{"formula": "ordered ZnTe₀.₇₅Se₀.₂₅", "sg": "P4̄3m", "xc": "rev-vdW-DF2", "remark": "doubtful: it includes the strain energy of another functional's geometry", "energy of mixing from ZnTe and ZnSe in the F-43m structure [meV/atom]": 18.41}